amorphous mixed oxide of indium, gallium and zinc in the atomic proportions 2:2:1, O atom (neighbours Zn at 1.94 Å (which has 4 O), In at 2.14 Å (6 O), In at 2.22 Å (5 O), Ga at 2.24 Å (5 O)), defect-free, quenched sample 1, 1 eV broadening, energy scale calibrated to ZnO's measured peak; r²SCAN with a full core hole (remark: such values missed their lab check; a learned potential made the glass); O K-edge absorption onset at a cross section of 0.25 Mb 531.63 eV; center of gravity of the O K-edge absorption from 528 to 548 eV 538.20 eV; energy of the 1st of 4 peaks in the oxygen K-edge X-ray absorption spectrum 533.4 eV; energy position of oxygen K-edge XANES peak 2 of 4 536.7 eV; O K-edge XANES peak position (peak 3 of 4) 539.5 eV; energy position of peak 4 of 4 in the O K-edge X-ray absorption near-edge structure 544.4 eV
amorphous mixed oxide of indium, gallium and zinc in the atomic proportions 2:1:2, O atom (neighbours Ga at 1.91 Å (which has 5 O), Zn at 1.99 Å (4 O), In at 2.17 Å (5 O), In at 2.30 Å (6 O)), defect-free, quenched sample 3, 1 eV broadening, energy scale calibrated to ZnO's measured peak; LAK with a full core hole on r²SCAN geometries (remark: such values missed their lab check; a learned potential made the glass); O K-edge absorption onset at a cross section of 0.25 Mb 532.47 eV; center of gravity of the O K-edge absorption from 528 to 548 eV 538.32 eV; energy of the 1st of 2 peaks in the oxygen K-edge X-ray absorption spectrum 535.2 eV; energy position of oxygen K-edge XANES peak 2 of 2 538.2 eV
amorphous InGaZnO4 quenched at 270 K/ps, hydroxyl's O at interstitial H (charge +1); r²SCAN with a full core hole (remark: such values missed their lab check; a learned potential made the glass; some sites include a lasting rearrangement of the glass); 16-site average of the O K-shell photoabsorption threshold Eth (0.25 Mb crossing, 1 eV smearing, calibrated to the experimental ZnO peak position) 533.56 eV; 16-site minimum of the O K-shell photoabsorption threshold Eth (0.25 Mb crossing, 1 eV smearing, calibrated to the experimental ZnO peak position) 532.70 eV; max E_onset of the O K edge (16 sites, σ_abs = 0.25 Mb, broadening 1 eV, aligned to exp. ZnO peak) 534.27 eV; site-to-site variation in the oxygen K-edge onset (1σ, 16 sites) 0.42 eV; site-averaged oxygen K-edge X-ray absorption onset for the 3 atoms bound to 2 indium and 1 zinc (taken at 0.25 Mb after 1 eV broadening and calibration to the experimental peak of ZnO) 533.32 eV; site-averaged oxygen K-edge X-ray absorption onset for the 3 atoms bound to 1 indium and 1 gallium (taken at 0.25 Mb after 1 eV broadening and calibration to the experimental peak of ZnO) 533.57 eV
a-InZnO (In:Zn = 1:3), mean spectrum of 8 random O atoms, defect-free, quenched sample 3, 1 eV broadening, energy scale calibrated to ZnO's measured peak; LAK with a full core hole on r²SCAN geometries (remark: such values missed their lab check; a learned potential made the glass); O K-edge absorption onset at a cross section of 0.25 Mb 531.79 eV; center of gravity of the O K-edge absorption from 528 to 548 eV 538.43 eV; energy of the absorption maximum in the single-peaked O K-edge spectrum 534.7 eV
amorphous In-Ga-Zn oxide (In:Ga:Zn = 2:1:1), mean spectrum of 8 random O atoms, defect-free, quenched sample 2, 1 eV broadening, energy scale calibrated to ZnO's measured peak; r²SCAN with half a core hole (remark: such values missed their lab check; a learned potential made the glass); O K-edge absorption onset at a cross section of 0.25 Mb 531.65 eV; center of gravity of the O K-edge absorption from 528 to 548 eV 538.78 eV; energy of the 1st of 2 peaks in the oxygen K-edge X-ray absorption spectrum 534.9 eV; energy position of oxygen K-edge XANES peak 2 of 2 538.0 eV
amorphous In-Ga-Zn oxide (In:Ga:Zn = 4:2:3), O atom (of a hydroxyl; neighbours Zn at 1.97 Å (which has 4 O), In at 2.15 Å (5 O), Zn at 2.24 Å (4 O); H at 1.005 Å; 1.0 Å from the defect) at interstitial H (charge +1; as a hydroxyl; nearest metals Zn at 2.4 Å, In at 2.5 Å, Zn at 2.6 Å, In at 2.7 Å and Ga at 3.0 Å), 1 eV broadening, energy scale calibrated to ZnO's measured peak; r²SCAN with a full core hole (remark: such values missed their lab check; a learned potential made the glass); O K-edge absorption onset at a cross section of 0.25 Mb 533.26 eV; center of gravity of the O K-edge absorption from 528 to 548 eV 539.48 eV; energy of the 1st of 2 peaks in the oxygen K-edge X-ray absorption spectrum 538.3 eV; energy position of oxygen K-edge XANES peak 2 of 2 540.1 eV
amorphous mixed oxide of indium, gallium and zinc in the atomic proportions 3:1:1, O atom (neighbours Ga at 1.88 Å (which has 4 O), Zn at 2.17 Å (4 O), In at 2.20 Å (6 O), In at 2.23 Å (5 O); 2.69 Å from the defect) at an O vacancy (charge +2; the missing O was bonded to 3 In and 1 Ga; nearest metals Ga at 2.1 Å, In at 2.5 Å, In at 2.5 Å, In at 2.7 Å and In at 3.3 Å), 1 eV broadening, energy scale calibrated to ZnO's measured peak; r²SCAN with half a core hole (remark: such values missed their lab check; a learned potential made the glass); O K-edge absorption onset at a cross section of 0.25 Mb 531.51 eV; center of gravity of the O K-edge absorption from 528 to 548 eV 538.62 eV; energy of the 1st of 3 peaks in the oxygen K-edge X-ray absorption spectrum 534.5 eV; energy position of oxygen K-edge XANES peak 2 of 3 538.8 eV; O K-edge XANES peak position (peak 3 of 3) 543.8 eV
amorphous mixed oxide of indium, gallium and zinc in the atomic proportions 1:1:2, O atom (neighbours Ga at 1.84 Å (which has 5 O), Zn at 1.98 Å (4 O), In at 2.11 Å (5 O), In at 2.35 Å (6 O)), defect-free, quenched sample 3, 1 eV broadening, energy scale calibrated to ZnO's measured peak; r²SCAN with half a core hole (remark: such values missed their lab check; a learned potential made the glass); O K-edge absorption onset at a cross section of 0.25 Mb 532.24 eV; center of gravity of the O K-edge absorption from 528 to 548 eV 539.12 eV; energy of the 1st of 2 peaks in the oxygen K-edge X-ray absorption spectrum 537.0 eV; energy position of oxygen K-edge XANES peak 2 of 2 541.4 eV
amorphous mixed oxide of indium, gallium and zinc in the atomic proportions 1:2:1, O atom (neighbours Ga at 1.86 Å (which has 4 O), In at 2.16 Å (6 O), In at 2.17 Å (6 O)), defect-free, quenched sample 3, 1 eV broadening, energy scale calibrated to ZnO's measured peak; r²SCAN with a full core hole (remark: such values missed their lab check; a learned potential made the glass); O K-edge absorption onset at a cross section of 0.25 Mb 532.07 eV; center of gravity of the O K-edge absorption from 528 to 548 eV 538.46 eV; energy of the 1st of 4 peaks in the oxygen K-edge X-ray absorption spectrum 533.7 eV; energy position of oxygen K-edge XANES peak 2 of 4 534.9 eV; O K-edge XANES peak position (peak 3 of 4) 538.6 eV; energy position of peak 4 of 4 in the O K-edge X-ray absorption near-edge structure 544.8 eV
amorphous mixed oxide of indium, gallium and zinc in the atomic proportions 5:1:3, O atom (neighbours Ga at 1.85 Å (which has 4 O), Ga at 1.86 Å (4 O), In at 2.20 Å (6 O)), defect-free, quenched sample 2, 1 eV broadening, energy scale calibrated to ZnO's measured peak; LAK with a full core hole on r²SCAN geometries (remark: such values missed their lab check; a learned potential made the glass); O K-edge absorption onset at a cross section of 0.25 Mb 532.29 eV; center of gravity of the O K-edge absorption from 528 to 548 eV 538.48 eV; energy of the 1st of 2 peaks in the oxygen K-edge X-ray absorption spectrum 536.2 eV; energy position of oxygen K-edge XANES peak 2 of 2 546.3 eV
amorphous mixed oxide of indium, gallium and zinc in the atomic proportions 1:3:2, O atom (of a hydroxyl; neighbours Zn at 2.03 Å (which has 5 O), In at 2.11 Å (6 O), Zn at 2.23 Å (6 O); H at 0.967 Å; 0.97 Å from the defect) at interstitial H (charge +1; as a hydroxyl; nearest metals Zn at 2.4 Å, In at 2.4 Å, Zn at 2.5 Å, Zn at 2.7 Å and Zn at 2.7 Å), 1 eV broadening, energy scale calibrated to ZnO's measured peak; LAK with a full core hole on r²SCAN geometries (remark: such values missed their lab check; a learned potential made the glass); O K-edge absorption onset at a cross section of 0.25 Mb 533.28 eV; center of gravity of the O K-edge absorption from 528 to 548 eV 539.23 eV; energy of the 1st of 3 peaks in the oxygen K-edge X-ray absorption spectrum 535.0 eV; energy position of oxygen K-edge XANES peak 2 of 3 537.3 eV; O K-edge XANES peak position (peak 3 of 3) 541.1 eV
a-InGaO (In:Ga = 1:1), O atom (neighbours In at 2.02 Å (which has 4 O), In at 2.06 Å (5 O), In at 2.16 Å (6 O)), defect-free, quenched sample 1, 1 eV broadening, energy scale calibrated to ZnO's measured peak; r²SCAN with a full core hole (remark: such values missed their lab check; a learned potential made the glass); O K-edge absorption onset at a cross section of 0.25 Mb 531.32 eV; center of gravity of the O K-edge absorption from 528 to 548 eV 538.05 eV; energy of the 1st of 3 peaks in the oxygen K-edge X-ray absorption spectrum 533.6 eV; energy position of oxygen K-edge XANES peak 2 of 3 536.1 eV; O K-edge XANES peak position (peak 3 of 3) 541.0 eV
a-InGaO (In:Ga = 3:1), O atom (of a hydroxyl; neighbours Ga at 1.91 Å (which has 4 O), In at 2.22 Å (6 O), In at 2.27 Å (6 O); H at 0.994 Å; 0.99 Å from the defect) at interstitial H (charge +1; as a hydroxyl; nearest metals Ga at 2.3 Å, In at 2.6 Å, In at 2.8 Å, In at 3.0 Å and In at 3.0 Å), 1 eV broadening, energy scale calibrated to ZnO's measured peak; LAK with a full core hole on r²SCAN geometries (remark: such values missed their lab check; a learned potential made the glass); O K-edge absorption onset at a cross section of 0.25 Mb 534.01 eV; center of gravity of the O K-edge absorption from 528 to 548 eV 539.81 eV; energy of the 1st of 2 peaks in the oxygen K-edge X-ray absorption spectrum 537.7 eV; energy position of oxygen K-edge XANES peak 2 of 2 539.8 eV
amorphous Ga2O3, O atom (neighbours Ga at 1.76 Å (which has 4 O), Ga at 1.84 Å (4 O), Ga at 2.31 Å (5 O); 2.77 Å from the defect) at an O vacancy (charge +2; the missing O was bonded to 3 Ga; nearest metals Ga at 2.1 Å, Ga at 2.4 Å, Ga at 3.0 Å, Ga at 3.2 Å and Ga at 3.5 Å), 1 eV broadening, energy scale calibrated to ZnO's measured peak; r²SCAN with a full core hole (remark: such values missed their lab check; a learned potential made the glass; the structure isn't a minimum in HSE06; includes a lasting rearrangement of the glass); O K-edge absorption onset at a cross section of 0.25 Mb 532.16 eV; center of gravity of the O K-edge absorption from 528 to 548 eV 538.98 eV; energy of the 1st of 2 peaks in the oxygen K-edge X-ray absorption spectrum 533.8 eV; energy position of oxygen K-edge XANES peak 2 of 2 539.7 eV
amorphous mixed oxide of indium, gallium and zinc in the atomic proportions 5:1:6, O atom (neighbours Zn at 1.99 Å (which has 4 O), Zn at 2.05 Å (4 O), In at 2.12 Å (5 O), In at 2.20 Å (6 O)), defect-free, quenched sample 1, 1 eV broadening, energy scale calibrated to ZnO's measured peak; r²SCAN with half a core hole (remark: such values missed their lab check; a learned potential made the glass); O K-edge absorption onset at a cross section of 0.25 Mb 531.76 eV; center of gravity of the O K-edge absorption from 528 to 548 eV 538.60 eV; energy of the 1st of 3 peaks in the oxygen K-edge X-ray absorption spectrum 534.4 eV; energy position of oxygen K-edge XANES peak 2 of 3 538.4 eV; O K-edge XANES peak position (peak 3 of 3) 541.1 eV
amorphous mixed oxide of indium, gallium and zinc in the atomic proportions 3:1:2, O atom (of a hydroxyl; neighbours In at 2.11 Å (which has 5 O), In at 2.14 Å (6 O); H at 0.988 Å; 0.99 Å from the defect) at interstitial H (charge +1; as a hydroxyl; nearest metals In at 2.4 Å, In at 2.6 Å, In at 2.8 Å, In at 2.9 Å and In at 3.4 Å), 1 eV broadening, energy scale calibrated to ZnO's measured peak; r²SCAN with a full core hole (remark: such values missed their lab check; a learned potential made the glass); O K-edge absorption onset at a cross section of 0.25 Mb 533.17 eV; center of gravity of the O K-edge absorption from 528 to 548 eV 539.36 eV; energy of the absorption maximum in the single-peaked O K-edge spectrum 537.4 eV
amorphous mixed oxide of indium, gallium and zinc in the atomic proportions 1:3:6, O atom (neighbours Ga at 1.90 Å (which has 4 O), Zn at 1.96 Å (3 O), Zn at 2.03 Å (5 O), Zn at 2.07 Å (3 O); 2.93 Å from the defect) at an O vacancy (charge 0; the missing O was bonded to 1 Ga and 3 Zn; nearest metals Ga at 1.6 Å, Zn at 1.6 Å, Zn at 1.9 Å, Zn at 2.5 Å and Zn at 3.3 Å), 1 eV broadening, energy scale calibrated to ZnO's measured peak; LAK with a full core hole on r²SCAN geometries (remark: such values missed their lab check; a learned potential made the glass); O K-edge absorption onset at a cross section of 0.25 Mb 532.28 eV; center of gravity of the O K-edge absorption from 528 to 548 eV 538.86 eV; energy of the 1st of 3 peaks in the oxygen K-edge X-ray absorption spectrum 534.2 eV; energy position of oxygen K-edge XANES peak 2 of 3 537.6 eV; O K-edge XANES peak position (peak 3 of 3) 546.2 eV
amorphous In-Ga-Zn oxide (In:Ga:Zn = 10:1:1), O atom (neighbours In at 2.11 Å (which has 5 O), In at 2.15 Å (5 O), In at 2.18 Å (6 O), In at 2.35 Å (6 O)), defect-free, quenched sample 4, 1 eV broadening, energy scale calibrated to ZnO's measured peak; LAK with a full core hole on r²SCAN geometries (remark: such values missed their lab check; a learned potential made the glass); O K-edge absorption onset at a cross section of 0.25 Mb 531.16 eV; center of gravity of the O K-edge absorption from 528 to 548 eV 538.72 eV; energy of the 1st of 2 peaks in the oxygen K-edge X-ray absorption spectrum 532.7 eV; energy position of oxygen K-edge XANES peak 2 of 2 540.6 eV
a-InZnO (In:Zn = 1:1), O atom (neighbours Zn at 2.04 Å (which has 4 O), In at 2.07 Å (5 O), In at 2.14 Å (5 O), In at 2.28 Å (6 O)), defect-free, quenched sample 3, 1 eV broadening, energy scale calibrated to ZnO's measured peak; r²SCAN with half a core hole (remark: such values missed their lab check; a learned potential made the glass); O K-edge absorption onset at a cross section of 0.25 Mb 531.55 eV; center of gravity of the O K-edge absorption from 528 to 548 eV 538.37 eV; energy of the 1st of 2 peaks in the oxygen K-edge X-ray absorption spectrum 534.2 eV; energy position of oxygen K-edge XANES peak 2 of 2 538.0 eV
amorphous mixed oxide of indium, gallium and zinc in the atomic proportions 4:1:1, O atom (of a hydroxyl; neighbours In at 2.12 Å (which has 6 O), In at 2.12 Å (5 O), In at 2.38 Å (6 O); H at 0.978 Å; 0.98 Å from the defect) at interstitial H (charge +1; as a hydroxyl; nearest metals In at 2.3 Å, In at 2.6 Å, Zn at 2.6 Å, In at 2.6 Å and In at 2.8 Å), 1 eV broadening, energy scale calibrated to ZnO's measured peak; r²SCAN with half a core hole (remark: such values missed their lab check; a learned potential made the glass); O K-edge absorption onset at a cross section of 0.25 Mb 533.35 eV; center of gravity of the O K-edge absorption from 528 to 548 eV 540.08 eV; energy of the 1st of 2 peaks in the oxygen K-edge X-ray absorption spectrum 535.5 eV; energy position of oxygen K-edge XANES peak 2 of 2 541.3 eV